TaMoTe4 (space group Amm2) was studied in revTPSS, where its density of states within about 0.2 eV of the Fermi level equals 0.584 states/eV per atom.

Ni4PtMn3 (space group I4/mmm, tetragonal) was studied in PBEsol+DMFT, where its largest lasting moment of a d shell in the paramagnet equals 3.495 μB and its largest instantaneous moment of a d shell equals 3.666 μB.

Within HSE, Cu2TeSe6 (space group P-31m, trigonal) is found to have a formation energy of 0.14 eV/atom.

Al3WCo2 (space group P-4m2, tetragonal) was studied in GGA-PBEsol, where its bulk modulus equals 154 GPa.

Within vdW-DF3-opt2, Hg6Mg2Sr (space group Immm, orthorhombic) is found to have a density of states within about 0.2 eV of the Fermi level of 0.358 states/eV per atom.

Within PET-OMat-S (machine-learned potential), CaBe2Ge2-type Ir2YSi2 (uniaxial [001] strain of +1.2%) is found to have an energy relative to the unstrained cell of 1.319 meV/atom and a uniaxial stress, positive in tension of 2.040 GPa.

WLi6O6 (space group R-3, rhombohedral) (same cell size and shape as Li6UO6) was studied in r²SCAN, where its lowest optical phonon at the zone centre (negative if imaginary) equals 52.43 cm⁻¹, its mean electronic relative permittivity equals 3.030, its long-wavelength refractive index (mean over directions) equals 1.741 and its birefringence (extraordinary less ordinary index) equals -0.053.

Within AM05, Y2Ni3SnGe4 (space group P-4m2) is found to have a density of states within about 0.2 eV of the Fermi level of 0.330 states/eV per atom.